Simulation summary

| Compound | Symmetry | Case | Theory | Remark | Magnetization M [Bohr magnetons per atom] |
|---|---|---|---|---|---|
| VNbO4(001) slab | C2/m, no. 12 | 6.2 Å film | DFT-PBEsol | - | 0.33 |
| CoCu7(010) slab | P21/m, no. 11 | 6.2 Å film | hybrid DFT (HSE06) | doubtful: the result may owe much to the strain of another method's geometry | 0.26 |
| NbCo4Ag | F-43m, no. 216 | - | AM05 | - | 0.48 |
| Ag2Cu3F8(110) slab | C2/m, no. 12 | 5.1 Å film | DFT (r2SCAN) | - | 0.23 |